Computed values

Crystal & Space group & Case & Theory & Remark & Result \\
\hline
zinc-blende GaAs & F-43m & Au on Ga's site & r2SCAN with HSE06 band edges & such peaks were too low in GaN & peak emission energy E_em for hole capture at charge -2 (if radiative) 0.79 eV \\
gaseous BrF2⁺ & - & singlet, cation of: bromine difluoride & ωB97X-D3(BJ) & - & Br partial atomic charge (Hirshfeld) 0.92 e; Hirshfeld charge on each F atom 0.04 e \\
hydrogenated amorphous silicon carbide (SiC:H) with 42% H (modelled as Si40C44H60) & - & reaction Si-C + H2 → Si-H + H-C of one molecule with one Si-C bond, at one 1.89 Å bond picked as typical, with the attacked Si bonded to 4 C, and the leaving C to 2 H and 2 Si at angles of 105°, 107° and 115° to the bond & rev-vdW-DF2 on r2SCAN+rVV10 geometries & the same calculation in r2SCAN+rVV10 missed its lab check on reaction energies; the glass is a bond-switching model & overall reaction energy from the free gas molecule and guest-free glass to the product (negative if downhill) 0.63 eV \\
surface-bound SiH2Cl2 on silicon-terminated tetragonal WSi2(112) & - & - & optB88-vdW//rev-vdW-DF2 & the same calculation in rev-vdW-DF2 missed its lab check & adsorption energy E_ads (negative = bound) -0.46 eV; formation energy relative to HCl(g), SiH4(g) and H2(g) -2.10 eV \\
reactant complex of the gas-phase reaction Hf(CH3)2Cp2 + Si(OH)(CH3)(OSiH3)2 → Hf(OSi(CH3)(OSiH3)2)(CH3)Cp2 + CH4 & - & singlet; second reactant: a molecular model of a silanol beside a methyl; surface modeled: a low-k organosilicate & PW6B95-D3(BJ)//ωB97X-D3(BJ) & not checked against measurements & relative enthalpy ΔH at 298 K (isolated reactants taken as zero) -32.3 kJ mol⁻¹ \\
gas-phase reaction Cu(acnac)2 → Cu(acnac) + acnac & - & acnac: 4-methylamino-3-penten-2-onato & r2SCAN-D4//PBE0-D3(BJ) & not checked against measurements & reaction enthalpy for bond cleavage at 298 K 299.7 kJ mol⁻¹ \\
amorphous In-Zn oxide (In:Zn = 1:3) & - & O atom (bonded to 2 In and 2 Zn; 3.16 Å from the defect) at interstitial H (charge -1; as a hydroxyl; nearest metals Zn at 2.3 Å, Zn at 2.5 Å, Zn at 2.6 Å, In at 2.7 Å and Zn at 3.0 Å) & LAK on r2SCAN geometries & such values missed their lab check; a learned potential made the glass; it may ionize in a larger cell; metals trap two of the electrons, and in HSE06 such forms are almost never as stable as charge +1 & C_Q (e²qQ/h) of ¹⁷O 1.40 MHz \\
monoclinic HfO2 & P21/c & substitutional In on the Hf site (InHf), charge 0, spin 1/2, about C1 symmetry, nucleus: Hf with 7 O at 2.05 to 2.25 Å, 2.11 Å from the atom with the most spin & DD-PBE0 on HSE06 geometries & a lower, rearranged state exists & net spin within the atom's Voronoi cell -0.007 electrons \\
gaseous SnMe2(OMe)⁻ & - & singlet, anion of: methoxodimethyltin & ωB97X-D3(BJ) & - & Sn partial atomic charge (Hirshfeld) 0.05 e; sum of Hirshfeld atomic charges within each CH3 ligand -0.31 e; Hirshfeld charge on the methoxy ligand -0.43 e \\
4H-SiC & P63mc & B on Si's site next to interstitial C, 4H polytype, charge +1, Cs symmetry, local vibrational mode: the 2nd highest of 5 & PBEsol at r2SCAN's lattice & - & harmonic vibrational frequency 1149 cm^-1 \\
isolated neutral Se–Bi atom pair & - & lowest electronic state found, relative to the separate atoms & scalar-relativistic ωB97M-V & not checked against measurements; lacks spin-orbit coupling, which matters here & energy relative to the separated atoms at R = 1.1 Å 160.0 eV; energy relative to the separated atoms at R = 1.2 Å 104.4 eV; energy relative to the separated atoms at R = 1.3 Å 68.73 eV; energy relative to the separated atoms at R = 1.4 Å 45.16 eV; energy relative to the separated atoms at R = 1.5 Å 29.21 eV; energy relative to the separated atoms at R = 1.6 Å 18.29 eV \\
amorphous Ga2O3 & - & O atom (neighbours Ga at 1.84 Å (which has 4 O), Ga at 1.89 Å (4 O), Ga at 2.01 Å (6 O)), defect-free, quenched sample 3 & LAK ΔSCF on r2SCAN geometries & not checked against measurements; a learned potential made the glass & O 1s chemical shift in binding energy, referenced to the average of all O sites in the defect-free film -0.55 eV \\
gaseous Ir(acac)2 & - & name: bis(acetylacetonato)iridium & ωB97X-D3(BJ) & - & Ir–O distance (center to ligand) 1.984 Å; smallest O–Ir–O valence angle 87 degrees; maximum O–Ir–O valence angle 180 degrees \\
the reaction CH* → C* + H* on Si-terminated TaSi2(10-12) & - & - & optB88-vdW//rev-vdW-DF2 & the same calculation in rev-vdW-DF2 missed its lab check; the surface itself rearranges & reaction barrier measured from the adsorbed reactant 1.49 eV \\
beta-Si3N4 & - & N self-interstitial (N_i), in its lowest form at each charge & HSE06 & the supercell may bias an open shell's anisotropy; not checked against measurements & lowest principal elastic dipole moment at charge 0 (positive sign: defect expands the lattice) 8.6 eV; intermediate eigenvalue of the elastic dipole tensor in charge state 0 (positive for lattice expansion) 15.4 eV; highest principal component of the elastic dipole tensor, P_max (charge state 0, positive for expansion of the host) 30.3 eV \\
isolated neutral H–Cs atom pair & - & lowest electronic state found, relative to the separate atoms & scalar-relativistic ωB97M-V & not checked against measurements & energy relative to the separated atoms at R = 0.6 Å 91.13 eV; energy relative to the separated atoms at R = 0.7 Å 58.16 eV; energy relative to the separated atoms at R = 0.8 Å 37.72 eV; energy relative to the separated atoms at R = 0.9 Å 24.95 eV; energy relative to the separated atoms at R = 1 Å 16.91 eV; energy relative to the separated atoms at R = 1.1 Å 11.69 eV \\